Computed values

| Formula | Space group | Method | Remark | Electron band mass [mₑ] |
|---|---|---|---|---|
| ordered AlTe<sub>0.5</sub>Se<sub>0.5</sub> | R3m | PBE+D3(BJ) | doubtful | 0.40 |